First-principles data

Q: What does rev-vdW-DF2 give for the band of the torsion of OH bonded to Si (one mode per cell) at the reacting site before the step O-H* + O-Ru(EtCp)* → (O)2Ru* + EtCpH (earlier: Ru(EtCp)(dmpd) binds at O-H and loses dmpd as Hdmpd; dmpd = 2,4-dimethylpentadienyl) on amorphous SiO2 surface with 4.1 OH groups per nm² (1.5 nm² surface cell) (remark: not checked against measurements; one small patch, and a learned potential made the glass)?
A: The IR band intensity per simulation cell (electric field along the surface normal) is 0.1 km/mol.